[PBEsol] amorphous SiO2 surface model (OH coverage = 4.1 nm⁻²), band of the bend of OH bonded to Si (mixed with the Si-O stretch of OH bonded to Si; motion of the slab's own bonds; the 2nd highest in wavenumber of 4 such; one mode per cell) at the reacting site before the step O-H* + SiMe2(NMe2)2 → O-SiMe(NMe2)2* + CH4, simulation cell of 1.5 nm² (remark: not checked against measurements; one small patch, and a learned potential made the glass): integrated IR absorption intensity per cell, polarised along the surface normal = 0.0 km/mol
[PBEsol] Si(111), with one CH3 on each top Si atom, band of the umbrella of CH3 bonded to Si (9 modes per cell), 1.2 nm² cell (remark: not checked against measurements; rough, from few k-points): per-cell infrared absorption intensity summed over x and y in the surface plane = 0.2 km/mol